{"formula": "Ag2B", "sg": "P63/mmc, No. 194", "xc": "r2SCAN+SOC", "density of states within about 0.2 eV of the Fermi level [states/eV per atom]": 0.349}
{"formula": "Hf7AlN2", "sg": "Fm-3m", "case": "on the lattice of Ti7AlN2", "xc": "BEEF-vdW", "density of states within about 0.2 eV of the Fermi level [states/eV per atom]": 0.690, "shear modulus (Hill average) [GPa]": 133.2, "Young's modulus (Hill average) [GPa]": 352.9, "elastic constant C11 [GPa]": 561.2, "elastic constant C12 [GPa]": 224.7, "elastic constant C44 [GPa]": 113.8}
{"formula": "NbCdI4", "sg": "C2/m", "xc": "vdW-DF-C09", "remark": "doubtful: a missing or small moment may come from starting with too little spin, or none", "density of states within about 0.2 eV of the Fermi level [states/eV per atom]": 0.717}
{"formula": "Ni2In3", "sg": "P-3m1, No. 164", "case": "-0.75% uniaxial strain along [11-20]", "xc": "v2-sregTM", "density of states within about 0.2 eV of the Fermi level [states/eV per atom]": 0.337}
{"formula": "BaPd2Sb2", "sg": "I4/mmm, No. 139", "xc": "MS2", "density of states within about 0.2 eV of the Fermi level [states/eV per atom]": 0.413}
{"formula": "NbNi2", "sg": "Fd-3m", "case": "+1.6% biaxial strain in the (001) plane, other dimensions held", "xc": "WC", "density of states within about 0.2 eV of the Fermi level [states/eV per atom]": 1.737}
{"formula": "Zr2CoNi", "sg": "Amm2, No. 38", "case": "-3% uniaxial strain along [001]", "xc": "vdW-DF3-opt1", "density of states within about 0.2 eV of the Fermi level [states/eV per atom]": 0.835, "mean Fermi velocity [10⁵ m/s]": 3.118}
{"formula": "Ta2WGe2", "sg": "P4/mbm, No. 127", "xc": "r²SCAN", "density of states within about 0.2 eV of the Fermi level [states/eV per atom]": 0.489}
{"formula": "Ni3AuIn2", "sg": "P6/mmm, No. 191", "case": "-1.6% biaxial strain in the (0001) plane", "xc": "r²SCAN", "density of states within about 0.2 eV of the Fermi level [states/eV per atom]": 0.767, "energy relative to the unstrained cell [meV/atom]": 7.305, "mean in-plane stress, positive in tension [GPa]": -4.623}
{"formula": "Au2AgPd2Zn2", "sg": "C2/m", "case": "on the lattice of Au2AgCu2Zn2", "xc": "HSE06", "density of states within about 0.2 eV of the Fermi level [states/eV per atom]": 0.267}
{"formula": "NiAl2Cu3", "sg": "Pmmm, No. 47", "xc": "GGA-PBEsol", "density of states within about 0.2 eV of the Fermi level [states/eV per atom]": 0.295, "shear modulus (Hill average) [GPa]": 59.67, "Young's modulus (Hill average) [GPa]": 159.1, "Poisson's ratio (Hill average)": 0.333, "longitudinal speed of sound in a polycrystal [km/s]": 5.815, "transverse speed of sound in a polycrystal [km/s]": 2.910}
{"formula": "VIr4Si5", "sg": "P3m1, No. 156", "xc": "mBEEF", "density of states within about 0.2 eV of the Fermi level [states/eV per atom]": 0.436}
{"formula": "Hf3Zr3GeSi2", "sg": "P-62m, No. 189", "case": "+1.5% biaxial strain in the (11-20) plane", "xc": "r2SCAN+SOC", "density of states within about 0.2 eV of the Fermi level [states/eV per atom]": 0.534}
{"formula": "ScRh4In3", "sg": "Pmmm, No. 47", "xc": "r²SCAN", "density of states within about 0.2 eV of the Fermi level [states/eV per atom]": 0.278}
{"formula": "GdCr4C4", "sg": "I4/m, No. 87", "xc": "r²SCAN", "density of states within about 0.2 eV of the Fermi level [states/eV per atom]": 0.494, "spin polarisation near the Fermi level [%]": 32.54, "largest spin moment on one atom [μB]": 6.769}
{"formula": "Ca2Co2N3", "sg": "C2/m", "case": "at 20 GPa", "xc": "GGA-PBEsol", "density of states within about 0.2 eV of the Fermi level [states/eV per atom]": 0.750, "largest spin moment on one atom [μB]": 0.000}
{"formula": "Cr2TaMoC4", "sg": "Pmm2", "case": "-1.5% uniaxial strain along [010]", "xc": "LDA", "density of states within about 0.2 eV of the Fermi level [states/eV per atom]": 0.483}
{"formula": "Rh4CuAl5", "sg": "P4/mmm", "case": "+2.4% biaxial strain in the (001) plane, other dimensions held", "xc": "GGA-PBEsol", "remark": "doubtful", "density of states within about 0.2 eV of the Fermi level [states/eV per atom]": 0.318}
{"formula": "MgTi3Pt4", "sg": "R-3m", "xc": "GGA-PBEsol", "density of states within about 0.2 eV of the Fermi level [states/eV per atom]": 0.862}
{"formula": "Fe5Al3", "sg": "Cmmm", "case": "+1.5% uniaxial strain along [001], other dimensions held", "xc": "HISS", "remark": "doubtful: the cells may be in different spin or electronic states, so their differences needn't come from the stated change", "density of states within about 0.2 eV of the Fermi level [states/eV per atom]": 0.225, "spin polarisation near the Fermi level [%]": 11.81, "largest spin moment on one atom [μB]": 2.880}
{"formula": "CoNiPt2", "sg": "P-1", "xc": "HSEsol", "density of states within about 0.2 eV of the Fermi level [states/eV per atom]": 0.266, "spin polarisation near the Fermi level [%]": -10.40, "largest spin moment on one atom [μB]": 2.306}
{"formula": "Co3Al2Si", "sg": "P-3m1", "xc": "GGA-PBEsol", "density of states within about 0.2 eV of the Fermi level [states/eV per atom]": 0.458, "spin polarisation near the Fermi level [%]": 47.67, "largest spin moment on one atom [μB]": 0.451, "magnetocrystalline anisotropy (positive for an easy axis) [meV/atom]": 0.001, "magnetocrystalline anisotropy per volume (positive for an easy axis) [MJ/m³]": 0.018, "orbital moment of the most magnetic element [μB]": 0.013}
{"formula": "CoHfF6", "sg": "R-3, No. 148", "xc": "GGA-PBEsol", "density of states within about 0.2 eV of the Fermi level [states/eV per atom]": 0.946, "spin polarisation near the Fermi level [%]": -100, "largest spin moment on one atom [μB]": 2.583}
{"formula": "CrMn2Co", "sg": "Fm-3m, No. 225", "xc": "r²SCAN", "density of states within about 0.2 eV of the Fermi level [states/eV per atom]": 1.091, "mean Fermi velocity [10⁵ m/s]": 1.903, "spin polarisation near the Fermi level [%]": 67.05, "largest spin moment on one atom [μB]": 3.408}